PBEsol gives the bcc Mo(110) / AlNi-terminated Cmmm Ni5Al3(001) junction (listed from the bottom up, matched at 14:4 surface cells, strained by up to 2.4%, close-packed rows parallel) (remark: the same calculation in r2SCAN missed its lab check; an idealized interface) a work of adhesion (between the lower Mo and the upper Ni5Al3) of 4.38 J/m².
LC-ωPBE gives near-interface trivalent silicon (two N back bonds, one O back bond), Si$_4$O$_5$N$_2$ on Si(001) (4.1 Å into the amorphous Si4O5N2 from interface 1, total charge 0, reaction: Si• + HF → Si-F + H) (remark: one path at one site in one model; not checked against measurements) a forward barrier of 2.05 eV, a reverse barrier of 1.74 eV and a reaction energy (final less initial state) of 0.31 eV.
r2SCAN gives an O atom (neighbours Ga at 1.85 Å (which has 3 O), Ga at 1.87 Å (4 O), In at 2.45 Å (5 O); 2.32 Å from the defect) at an O vacancy holding one H (charge 0; as H on metal; the missing O was bonded to 3 In and 1 Ga; nearest metals In at 1.8 Å, In at 2.4 Å, Ga at 2.5 Å, In at 3.5 Å and In at 3.6 Å) in amorphous phase of In-Ga-Zn-O with 2:1:1 cation stoichiometry (remark: not checked against measurements; a learned potential made the glass; this form is never the stable one in HSE06) an isotropic ¹⁷O hyperfine coupling of -32.8 MHz, a principal ¹⁷O hyperfine value (smallest in size) of -17.5 MHz, a principal ¹⁷O hyperfine value (middle in size) of -17.6 MHz and a principal ¹⁷O hyperfine value (largest in size) of -63.2 MHz.
LAK on r2SCAN geometries predicts that an O vacancy (charge +1; the missing O was bonded to 1 Ga and 2 Zn; nearest metals Zn at 1.8 Å, Ga at 1.9 Å, Zn at 2.3 Å, Zn at 3.5 Å and Zn at 3.6 Å) in amorphous phase of In-Ga-Zn-O with 1:1:4 cation stoichiometry (remark: not checked against measurements; a learned potential made the glass; this form is never the stable one in HSE06) has a standard deviation of the whole ESR pattern from In, Ga and H hyperfine splittings of 39.2 mT, a standard deviation of the whole ESR pattern from In, Ga and H hyperfine splittings (without the nucleus that adds most) of 5.0 mT and a participation ratio of the spin (as a share of a cell of about 160 atoms) of 0.056.
PBEsol ΔSCF on HSE06 geometries predicts that a Zn atom (bonded to 1 N at 1.93 Å and 3 O at 1.99 to 2.18 Å; bonded to the added N; 2.1 Å into the amorphous InGaZnO4 from the interface) at N on O's site with added H (charge 0; 0.6 Å into the amorphous InGaZnO4 from the interface) in a stack of amorphous SiO2 on amorphous InGaZnO4 (model 2) (remark: atoms' shifts narrowly missed their lab check; one small model of the interface) has a core-level Zn 2p binding-energy shift (relative to the mean line inside the amorphous InGaZnO4 without the defect) of 0.48 eV, an initial-state part of the Zn 2p shift (relative to the mean line inside the amorphous InGaZnO4 without the defect) of 0.49 eV and a final-state (screening) part of the Zn 2p shift (relative to the mean line inside the amorphous InGaZnO4 without the defect) of -0.01 eV.
r2SCAN+rVV10 gives one Sb atom on free-standing monolayer h-BN with a single B vacancy whose 3 rim atoms are replaced by O (at the transition state for passing through) a distance from the sheet's mid-plane of 0.04 Å, a Bader charge of Sb of 0.90 e, a Hirshfeld moment of Sb of 0.64 μB, a net spin moment of 1 μB, a shortest Sb-O distance of 2.08 Å and a shortest Sb-B distance of 2.14 Å.
scalar-relativistic LDA gives an isolated neutral Ne–In atom pair (head-on impact, CM-frame energies, lowest electronic state obtained) (remark: not checked against measurements) a distance of closest approach (at 1000 eV) of 0.4944 Å and a distance of closest approach (at 3000 eV) of 0.3253 Å.
HSE06 on r2SCAN geometries gives a Zn atom (bonded to 4 O; 3.31 Å from the defect) at interstitial H (charge -1; as a hydroxyl; nearest metals Zn at 2.3 Å, Zn at 2.6 Å, In at 2.9 Å, In at 3.0 Å and In at 3.3 Å) in reduced-density amorphous InGaZnO$_4$ (ρ = 5.24 g cm⁻³) (remark: such values missed their lab check; a learned potential made the glass; metals trap two of the electrons, and in HSE06 such forms are almost never as stable as charge +1) a quadrupole coupling C_Q of ⁶⁷Zn of -10.3 MHz.
PBEsol gives the complex formed by the oxygen vacancy and nitrogen on the oxygen site (V$_{\mathrm{O}}$–N$_{\mathrm{O}}$) in argutite (germanium oxide) (in the lowest-energy configuration along its migration path) (remark: a rival form or path lies close; not checked against measurements) a lowest principal value of the elastic dipole (positive if it expands the crystal) (charge +1, Fermi level at the valence band top) of 0.2 eV, a middle principal value of the elastic dipole (positive if it expands the crystal) (charge +1, Fermi level at the valence band top) of 6.5 eV and a highest principal value of the elastic dipole (positive if it expands the crystal) (charge +1, Fermi level at the valence band top) of 9.4 eV.
r2SCAN-D4//ωB97X-D3(BJ) gives the EI fragmentation AlCl(NCO) + e⁻ → [NCO]⁺ + AlCl + 2e⁻ (gas phase) (remark: not checked against measurements) a thermochemical threshold energy at 0 K of 15.13 eV.
transition-state theory on HSE06-D3(BJ)//r2SCAN+rVV10 predicts that tetrakis(dimethylamido)hafnium adsorbed on a full inhibitor layer of bis(dimethylamino)dimethylsilane (bound by SiMe2(NMe2)2 + H* → SiC4H12N* + C2H7N; 1.7 per nm²) on amorphous HfO2 with 6.7 OH per nm² (1.19 nm² cell) (remark: not checked against measurements; one patch of a glass that a learned potential made; with estimated vibrations) has a Arrhenius activation energy of molecular desorption (250 °C) of 0.92 eV, a log10 of the rate constant of molecular desorption in s⁻¹ (150 °C) of 8.2, a log10 of the rate constant of molecular desorption in s⁻¹ (250 °C) of 10.3 and a log10 of the rate constant of molecular desorption in s⁻¹ (350 °C) of 11.7.
TASK gives oxygen vacancy near the SiO$_2$/GaN(1$\bar{1}$00) interface (at a depth of 1.4 Å in amorphous SiO$_2$ from interface 2, 2-fold coordinated by Si) (remark: one site in one model; the same calculation in HSE06 missed its lab check) a transition level above valence band of GaN (+2/0) of 1.17 eV.
r2SCAN ΔSCF on r2SCAN+rVV10 geometries gives a surface O atom (bonded to 2 Ta, and to Ti of the adsorbate; 2.6 Å below the adsorbate-free surface's top heavy atom) beside the adsorbed product of the step O-H* + Ti(NMe2)4 → O-Ti(NMe2)3* + HNMe2 on non-crystalline Ta$_2$O$_5$ carrying 4.7 OH per nm² of surface (surface coverage 0.79 nm⁻²) (remark: its lab check passed, but had no case like this; one small patch, and a learned potential made the glass; the surface is metastable, as it has a lower form; the product may have lower forms) a core-level O 1s binding energy (from the vacuum level of the adsorbate-free surface, calibrated to one measured line) of 535.37 eV, a core-level O 1s binding-energy shift (relative to the substrate's own line) of 0.14 eV, an initial-state part of the O 1s shift (relative to the substrate's own line) of 0.16 eV and a final-state (screening) part of the O 1s shift (relative to the substrate's own line) of -0.02 eV.
RPBE//rev-vdW-DF2 predicts that breakdown of Co(CO)$_2$(NO) already adsorbed on Al/Co-terminated CoAl(110) into Co(CO)(NO)* and CO* has an activation barrier from the adsorbed reactant of 0.27 eV.
ωB97M-V//ωB97X-D3(BJ) predicts that the gas-phase dissociation AsHBr2 → AsBr2 + H (remark: not checked against measurements) has a bond dissociation energy at 0 K of 2.73 eV.
ωB97M(2)//ωB97M-V gives the gas-phase reaction GaBr3 + NH3 → GaBr2(NH2) + HBr (remark: not checked against measurements; the saddle lies below the separated products; the barrier from the reactants' complex may be much higher) an activation enthalpy at 298 K (one step, from separated reactants) of 52.3 kJ/mol.
ωB97M-V//ωB97X-D3(BJ) predicts that loss of Cl⁺ from gas-phase LaCl$_3$(AsH$_3$)⁺ leaving neutral LaCl$_2$(AsH$_3$) (remark: not checked against measurements) has a dissociation energy at 0 K of 9.36 eV.
Experiment gives Mo2B (I4/mcm) a formation enthalpy of -106.8 kJ/mol (tetragonal). optB88-vdW//rev-vdW-DF2 predicts that tetragonal dimolybdenum boride (I4/mcm) (remark: not checked against measurements) has a formation energy of -0.28 eV per atom.
a mean-field microkinetic model on r2SCAN+rVV10//rev-vdW-DF2 (worse than guessing on published processes) gives thermal ALD of Ir on Ir(111) using IrCl3 and SiH(CH3)3 (doses: 10 Pa for 2 s then 100 Pa for 10 s, with 5 s purges) (remark: this model missed its lab check; no growth of Ir, with solid C favoured; that may be false, as this functional puts deposition too far uphill; not yet steady) a net Ir growth per cycle (100 °C) of 0.0060 atoms/nm².
rev-vdW-DF2 predicts that CH4 adsorbed on Si-terminated tetragonal WSi2(112) has a zero-point energy change on adsorption of 0.02 eV, a net Bader charge on the adsorbate of -0.03 e, a work function change on adsorption (one adsorbate per 1.24 nm²) of -0.02 eV and a highest harmonic wavenumber of the adsorbate of 3054 cm-1.
PBEsol predicts that polar orthorhombic (Pca21) Hf0.5Zr0.5O2 with Sn on 6.25% of the cation sites (stress-free, one quasi-random Hf15Zr15Sn2O64 cell, lowest unconstrained path found for polarization reversal in 32 formula units) (remark: not checked against measurements) has a switching barrier of 56.0 meV per formula unit.
PBE0-D3(BJ)/SMD//B3LYP-D4 gives the aqueous cleavage of the Si-Ge bond of SiF3-GeH3 (a cluster model of SiGe) by OH⁻ (3 further explicit waters, etchant at 1 mol/L, associative path) (remark: this method missed its lab check) a Gibbs energy of the product complex relative to the separated reactants (25 °C) of -144.4 kJ/mol.
r2SCAN+rVV10 gives wurtzite-type ZnO with magnesium substituted on 33.3% of the cation sites ((0001) thin film under -1% biaxial strain, one quasirandom Zn$_{32}$Mg$_{16}$O$_{48}$ supercell) a volume per cation site of 23.21 Å³, a c/a ratio of 1.626, a mean internal parameter u of 0.3778 and a mean in-plane stress (positive if tensile) of -2.2 GPa.
r2SCAN predicts that an In atom (with a share of the trapped electrons; neighbours O at 2.05, 2.10 and 2.15 Å; nearest metal In at 2.81 Å; 3.07 Å from the defect) at interstitial H (charge -1; as a hydroxyl; nearest metals In at 2.6 Å, In at 2.6 Å, Ga at 2.7 Å, Zn at 2.8 Å and In at 3.1 Å) in amorphous phase of In-Ga-Zn-O with 3:1:2 cation stoichiometry (remark: such values missed their lab check, which had only other elements; a learned potential made the glass; it may ionize in a larger cell; metals trap two of the electrons, and in HSE06 such forms are almost never as stable as charge +1) has a quadrupole coupling C_Q of ¹¹⁵In of 222 MHz and a field-gradient asymmetry η of 0.84.